Computed values

V_Ge near the pseudomorphic Ge/Si(001) interface (0.7 Å into the Ge from interface 1, at a site bonded to 2 Ge + 2 Si) was studied in HSE06 hybrid DFT (remark: one site in one model), where its total spin moment in charge state -2 equals 0.00 μB and its d(Si–Si), shortest across the vacancy in the -2 charge state equals 2.71 Å.

V_Ga close to the coherent Al0.25Ga0.75N/GaN(0001) heterointerface, Al0.25Ga0.75N strained to GaN (4.2 Å inside GaN from its N-polar (000-1) interface with Al0.25Ga0.75N (interface 2), bonded to 4 N) was studied in HSE06 hybrid DFT (remark: one site in one model; the defect moves or rebonds away from this site; this method missed its lab check), where its isotropic N-14 hyperfine coupling constant of the atom with the largest spin density, charge state +4 equals 62.3 MHz.

A free-standing 2.95 nm thick (001) film of NbAs (space group I41md) (20 atomic layers, unlike faces with the top one Nb-terminated, with 8.3 O atoms/nm² adsorbed in an ordered layer on the top face) was studied in r2SCAN meta-GGA (remark: this method missed its lab check on elements' work functions), where its average work function of the top and bottom surfaces equals 5.25 eV.

Within HISS, a Ga vacancy near the interface of Al2O3 on In0.5Ga0.5As(001) with As surface termination (8.3 Å into the In0.5Ga0.5As from interface 1, the upper As-terminated (001) face of In0.5Ga0.5As against Al2O3, at a site bonded to 4 As, Fermi level at the VBM of In0.5Ga0.5As, against α-Ga) (remark: one site in one model; the defect moves or rebonds away from this site; a hybrid's energy for a metal is a doubtful reference; not checked against measurements) is found to have a formation energy for a defect charge of 0 of 3.95 eV.

Within HSE06 on r2SCAN geometries, an O atom (bonded to 2 In and 2 Zn; to 2 In and 1 Zn without the defect; 3.53 Å from the defect) at interstitial H (charge +1; as a hydroxyl; nearest metals Zn at 2.3 Å, Zn at 2.5 Å, In at 2.7 Å, In at 2.7 Å and In at 2.7 Å) in amorphous In-Zn oxide (In:Zn = 1:2) (remark: such values missed their lab check; a learned potential made the glass) is found to have a C_Q(¹⁷O) of -2.71 MHz.

a short-circuited bottom SrRuO3(001) (SrO-terminated) / tetragonal P4mm BaTiO3(001) / top Ir(001) capacitor (17 cation planes, TiO2-terminated, cubic perovskite SrRuO3 and fcc Ir electrodes strained to the film, abrupt single-domain model, P down after spontaneous switching from P up) was studied in TASK on r2SCAN+rVV10 geometries (remark: the same calculation in HSE06 missed its lab check; sensitive to spin; a band edge is near the Fermi level in r2SCAN+rVV10, so carriers may spill into the film), where its electron barrier height for polarization directed away from the interface equals 0.58 eV, its n-type SBH (polarization into the interface) equals 0.30 eV, its hole barrier Φh at the interface with negative bound polarization charge equals 2.04 eV and its φBp at the interface where P points from the film into the electrode equals 2.32 eV.

the oxidative attack of HO2⁻ on the Si–Si bond of the Si(OH)3–SiH(SiH3)2 cluster model of Si in water (3 additional explicit water molecules, 1 M etchant, stepwise oxidation) was studied in LC-ωPBE-D3(BJ)/SMD//B3LYP-D4 (remark: this method missed its lab check), where its Gibbs energy of activation at 25 °C taken as the largest increase from the reactants or any preceding minimum equals 60.7 kJ mol⁻¹ and its log10 of the Eyring rate constant per bond (s⁻¹) at 25 °C and 1 M etchant equals 2.2.

An O atom (bonded to 2 In and 1 Ga; 3.06 Å from the defect) at an O vacancy holding one H (charge -1; as H on metal; the missing O was bonded to 2 In, 1 Ga and 1 Zn; nearest metals Ga at 2.1 Å, In at 2.1 Å, Zn at 2.5 Å, In at 2.5 Å and In at 3.6 Å) in a-InGaZnO (In:Ga:Zn = 3:2:1) was studied in r2SCAN meta-GGA (remark: such values missed their lab check; a learned potential made the glass; metals trap two of the electrons, and in HSE06 such forms are almost never as stable as charge +1; includes a lasting rearrangement of the glass), where its C_Q(¹⁷O) equals 5.28 MHz and its asymmetry parameter η of the electric field gradient tensor equals 0.23.

the dissociation of adsorbed CH3OH to adsorbed CH3 and OH on the Mo(110) surface with N(CH3)2 preadsorbed at a coverage of 4.5 nm⁻² (slab cell with a surface area of 1.12 nm²) was studied in RPBE//rev-vdW-DF2 (remark: the layer rearranges into a higher form than its reference, and a lower one may exist; only an estimate, as no saddle converged; it binds differently on the clean surface), where its TS energy shift, covered minus clean surface, gas-referenced equals 0.64 eV.

Within r2SCAN+rVV10, the polar Pca2₁ phase of ZrO2 with 6.25 cat.% In and compensating vacancies on 1.56% of O sites (in-plane lattice fixed to the polar phase's (111) plane at -2% biaxial strain, most stable orientation of this phase, one Zr30In2O63 special quasirandom structure) is found to have a mean net Bader charge of In of 2.01 e, a mean net Bader charge of Zr of 2.68 e and a mean net Bader charge of O of -1.34 e.

A pair made of Ge substituting for Ga and an O interstitial (Ge_Ga–O_i) in β-gallium sesquioxide (charge 0, spin 1/2, on the Ga site with 4 O at a mean 1.84 Å, about C1 symmetry, nucleus: Ga with 6 O at 1.93 to 2.07 Å, 2.89 Å from the atom with the most spin) was studied in HSE06 hybrid DFT (remark: this charge is never the stable one; the isotropic part lacks core polarization), where its A_iso(⁶⁹Ga) equals -23.9 MHz and its axial hyperfine coupling constant b of ⁶⁹Ga (with A∥ = a + 2b) equals -0.53 MHz.

Within HSE06 hybrid DFT, B on Si's site next to F on O's site in Si2N2O (space group Cmc21) (charge -1, spin 1/2, about C1 symmetry, nucleus: N with 3 Si at 1.70 to 1.80 Å, 1.8 Å from the atom with the most spin) (remark: this charge is never the stable one) is found to have a ¹⁴N principal hyperfine coupling constant (smallest in magnitude) of 5.40 MHz, an intermediate-magnitude principal value of the ¹⁴N hyperfine tensor of 5.48 MHz, a largest-magnitude principal value of the ¹⁴N hyperfine tensor of 7.62 MHz and a core-polarization correction to the ¹⁴N Fermi-contact hyperfine coupling of -0.40 MHz.

Within PBEsol ΔSCF on r2SCAN+rVV10 geometries, a C atom (bonded to 3 H and N; C-N 1.46 Å; one of 2 alike) of intact adsorbed SiMe2(NMe2)2 on bare monoclinic-phase HfO2 (001) substrate (coverage 0.95 × 10¹⁴ cm⁻²) (remark: its lab check passed, but had no case like this; the surface is metastable, as it has a lower form; a bond of the surface opens) is found to have a C 1s core-level binding energy (CLBE, from the surface's pre-adsorption vacuum level, aligned to one measured peak) of 291.21 eV.

Within RPBE, a Fe adatom on Au(100) (remark: the same calculation in r2SCAN+rVV10 missed its lab check on metal adatoms) is found to have an E_ads (vs. isolated atom, negative = bound) of -3.065 eV.

Within r2SCAN+rVV10//rev-vdW-DF2, Al(N(CH3)2)(Cp)(ads) → Al(N(CH3)2)(ads) + Cp(ads) on NiAl(100) (Al termination) (remark: the same calculation in rev-vdW-DF2 missed its lab check; an adsorbate's ring lies on the surface, and has nearly left its metal; the saddle is mainly another motion than the bond's breaking) is found to have an Ea from the adsorbed reactant of 1.14 eV.

Within r2SCAN meta-GGA, cubic CoFe (equiatomic cobalt-iron) (space group Pm-3m, no. 221) (under [111] uniaxial tensile stress) (remark: not checked against measurements; in PBEsol an instability sets in before the peak) is found to have an engineering tensile strain at peak stress of 27.5 %.

The reaction BH3 → BH2* + H* (dissociative adsorption) on Co(0001) clean surface (in-plane supercell area 0.84 nm²) was studied in r2SCAN+rVV10, where its net Bader charge of the reacting Co atom at the saddle point equals -0.02 e, its net Bader charge of the reacting B atom at the saddle point equals 0.91 e and its net Bader charge of the reacting H atom at the saddle point equals -0.27 e.

Within r2SCAN ΔSCF, a B antisite on the N site (B_N) in cubic BN (boron nitride) (space group F-43m, no. 216) (charge +4, atom: B with 3 N at 1.57 to 1.58 Å and 4 B at 1.87 to 2.06 Å, part of the defect) (remark: such values missed their lab check, which had only other elements) is found to have an EB(B 1s) − EB(B 1s, perfect crystal) of 3.98 eV, an initial-state contribution to the B 1s core-level shift relative to the perfect crystal of 4.77 eV and a final-state contribution to the B 1s core-level shift relative to the perfect crystal of -0.79 eV.

the reaction Ti(CH3)2Cp2* + H* → Ti(CH3)2(Cp)* + CpH* on Si/Ti-terminated C54-TiSi2(131) (axes a < b < c) was studied in r2SCAN+rVV10//rev-vdW-DF2 (remark: this method puts whole depositions too far uphill), where its reaction energy at infinite separation of the adsorbed species equals -1.38 eV.

Within RPBE//rev-vdW-DF2, Al(CH3)3 on Al3Ti(110) with Al termination and an F precoverage of 15.0 per nm² (slab cell with a surface area of 1.4 nm²) (remark: the same calculation in rev-vdW-DF2 missed its lab check on clean surfaces; the surface itself rearranges; the layer has a lower arrangement that the search missed; may include a further rebuilding of the surface) is found to have an adsorption energy (negative values indicate binding) of -0.31 eV.

gaseous CH2SiMe3 (name: trimethylsilylmethyl radical) was studied in G0W0@ωB97X-D3(BJ)//ωB97X-D3(BJ) (remark: not checked against measurements), where its vertical ionization energy from occupied level 1 (counted from the HOMO, degenerate levels as one) equals 9.0 eV, its vertical ionization energy from occupied level 2 (counted from the HOMO, degenerate levels as one) equals 10.9 eV, its vertical ionization energy from occupied level 3 (counted from the HOMO, degenerate levels as one) equals 11.2 eV, its vertical ionization energy from occupied level 4 (counted from the HOMO, degenerate levels as one) equals 11.6 eV, its vertical ionization energy from occupied level 5 (counted from the HOMO, degenerate levels as one) equals 13.6 eV and its vertical ionization energy from occupied level 6 (counted from the HOMO, degenerate levels as one) equals 13.8 eV.

Within LAK on r2SCAN geometries, a Zn atom (bonded to 5 O; 2.96 Å from the defect) at interstitial H (charge +1; as a hydroxyl; nearest metals Ga at 2.3 Å, Ga at 2.5 Å, Ga at 2.5 Å, Ga at 2.9 Å and Zn at 3.0 Å) in a-InGaZnO (In:Ga:Zn = 2:3:1) (remark: such values missed their lab check; a learned potential made the glass; includes a lasting rearrangement of the glass) is found to have a ⁶⁷Zn NQCC (C_Q) of -23.0 MHz.

Within transition-state theory on r2SCAN+rVV10, one triplet O2 molecule in Hf2Si2O5N2 in the amorphous state (at the bottleneck in one periodic cell, closest contact 2.32 Å between O of the gas and O of the glass, opening centred 1.77 Å from the nearest atom of the undisturbed structure) (remark: not checked against measurements; a learned potential made the glass; bonds of the glass change; the search can miss sites where the gas takes an electron or reacts; for the intact gas, which may also react with the glass; what the saddle joins is unconfirmed; the top is approximate, as no saddle converged; uncertain by an order of magnitude or more; a real film may be far more permeable) is found to have a log_10 of the 25 °C dilute-gas permeability through that cell, expressed in mol s⁻¹ m⁻¹ Pa⁻¹ of -61.0, a log_10 of the 200 °C dilute-gas permeability through that cell, expressed in mol s⁻¹ m⁻¹ Pa⁻¹ of -44.2, a log_10 of the 400 °C dilute-gas permeability through that cell, expressed in mol s⁻¹ m⁻¹ Pa⁻¹ of -35.7 and a log_10 of the 900 °C dilute-gas permeability through that cell, expressed in mol s⁻¹ m⁻¹ Pa⁻¹ of -26.9.

Within rev-vdW-DF2, O2 adsorbed on Ir(111) precovered with 1.9 hfac per nm² (1.61 nm² cell, hfac: hexafluoroacetylacetonate) (remark: this method missed its lab check on clean surfaces) is found to have an adsorption energy (negative values indicate binding) of -1.38 eV.